monoclinic Sc-Ta-Au-Ag compound Sc<sub>2</sub>Ta<sub>2</sub>AuAg in Cm, #8 | PBE | average distance d<sub>avg</sub> from Ta to the 12 nearest atoms 3.001 Å